DFT results

According to DFT-PBEsol, the magnesium nickel oxide Mg5Ni3O8 (No. 166) has a highest spin moment of any atom of 1.542 μB.
At the DFT-r2SCAN level, GdAlO3 perovskite (No. 62) shows a highest spin moment of any atom of 6.926 μB. In the lab, it shows an ordered moment of 6.1 μB (for Gd, below 0.83 of the Néel temperature, neutron diffraction).
At the DFT-PBEsol level, a (110) slab of manganese tin telluride MnSn4Te5 (No. 79) (13.8 Å thin film) (remark: not the ground state) shows a highest spin moment of any atom of 4.276 μB.
According to PBEsol+U, the sodium lanthanum iron oxide NaLa2FeO6 (No. 148) has a highest spin moment of any atom of 2.821 μB.
According to LDA+U, Li3VOF5 (No. 1) has a highest spin moment of any atom of 0.996 μB.
At the DFT-HSE06 level, a (11-20) slab of rubidium magnesium chromium bromide RbMgCrBr6 (No. 149) (6.6 Å thin film) shows a highest spin moment of any atom of 2.949 μB.
At the DFT-r2SCAN level, Re substituting for Sn in Ruddlesden-Popper Ba2SnO4 (I4/mmm) (1 in 5) (remark: doubtful: differences from other cells or methods may come from unequal k-meshes, smearings or other settings) shows a highest spin moment of any atom of 1.686 μB.
According to DFT-HSE06, the manganese nickel sulfide MnNiS4 (No. 12) has a highest spin moment of any atom of 3.280 μB.